Simulation summary

Ga6S6Te2Se (space group C2/m, no. 12)
functional: DFT-LDA
remark: doubtful: it includes the strain energy of another functional's geometry
E_form: -0.51 eV/atom

Mg5Y6Bi (space group Immm, no. 71), neutral yttrium monovacancy (V_Y) (next to 2 Bi, 6 Mg and 6 Y), 24-atom cell
functional: r2SCAN meta-GGA
electronic DOS in a window of about ±0.4 eV centered on the Fermi energy: 0.818 states/eV per atom

MgYScAl (space group F-43m, no. 216), hafnium replacing yttrium (Hf_Y), 1 in 8
functional: DFT (PBEsol)
electronic DOS in a window of about ±0.4 eV centered on the Fermi energy: 0.652 states/eV per atom

LiScSi2O6 clinopyroxene (space group C2/c, no. 15), (001) facet, 5.0 Å film
functional: HSE06 hybrid DFT
specific surface energy: 1.41 J m⁻²

Hf2Mo3Si4 (space group P2_1/c, no. 14), (010) facet, 10.0 Å film
functional: rev-vdW-DF2
calculated band gap Eg: 0.00 eV

Ba2PbB6O12 (space group R-3, no. 148), neutral lead self-interstitial (Pb_i), 42-atom cell, from the pure elements
functional: r²SCAN+rVV10
E_f: 2.84 eV

In2NbVO8 (space group I-4, no. 82)
functional: DFT (PBEsol)
static relative permittivity: 25.9

SrMgAgZn (space group R3m, no. 160), (11-20) facet, 9.3 Å film
functional: BEEF-vdW
electronic DOS in a window of about ±0.2 eV centered on the Fermi energy: 0.757 states/eV per atom

CsBH4 (space group F-43m), (001) surface, 14.4 Å film
functional: r²SCAN+rVV10
calculated band gap Eg: 5.81 eV

TiNb4 (space group C2/m, no. 12), (100) facet, 20.2 Å film
functional: optB88-vdW
work function: 4.00 eV

Ga2AlTe3 (space group C2/m, no. 12), neutral oxygen interstitial (O_i), 36-atom cell
functional: r²SCAN+D3(BJ)
maximum host-atom displacement: 0.487 Å

AcCuF6 (space group R-3m, no. 166)
functional: vdW-DF2
net magnetization: 0.25 Bohr magnetons per atom

Ca2ZnNAs (space group P2_1/m, no. 11)
functional: WC
remark: doubtful: it includes the strain energy of another functional's geometry
E_form: -1.05 eV/atom

L21 FeCo2Ga
functional: PBEsol+DMFT
max. long-lived d moment (PM state): 2.600 μB
highest instantaneous on-site magnetic moment of the d electrons: 2.801 μB

lanthanum yttrium oxide (space group P6/mmm, no. 191), (10-11) facet, 16.2 Å film
functional: HSE12
conduction band minimum below the vacuum level: 1.17 eV

HfTa2Ge2 (space group P4/mbm, no. 127), (100) facet, 6.9 Å film
functional: DFT (PBEsol)
specific surface energy: 2.48 J m⁻²